Calculated properties

With rev-vdW-DF2, we obtain for MgSiSe3 [Cmc21] a mass per unit volume of 4.01 g/cm^3 and a formation energy ΔEcp relative to the most competing phases of 34 meV atom⁻¹.
With r2SCAN+rVV10, we obtain for CsPt4Ge3 [P4/mmm, no. 123] a ΔEf of -0.4 eV/atom.
Calculations on a Sc15VRu8OsPt7(010) slab [Cm, no. 8] with r2SCAN meta-GGA yield a surface energy σ of 2.0 J m⁻².
With r2SCAN meta-GGA, we obtain for Ba2Ir3O8 [C2/m, no. 12] a max. atomic moment of 0.29 Bohr magnetons and a magnetization of 0.00 T.